Simulation summary

HSE06 predicts that NaZrPO₅ [C2/c, monoclinic] has an E_form of -2.90 eV atom⁻¹.

r2SCAN+rVV10 gives Sn₂GeSe₆ [R3̄, rhombohedral] an E_form of -0.34 eV atom⁻¹.

PET-OMat-S (machine-learned potential) predicts that BaMgZnGa2 [F222] has an E_form of -0.33 eV atom⁻¹.

MACE-MPA-0 (machine-learned potential) gives TaIr₃ [R3̄m, rhombohedral] an E_form of -0.64 eV atom⁻¹.